DFT results

| crystal | symmetry | method | remark | heat of formation [eV/atom] |
|---|---|---|---|---|
| Hf2Mo2CN3 | P4/mmm | HSE06 hybrid DFT | doubtful: it includes the strain energy of another functional's geometry | -0.8 |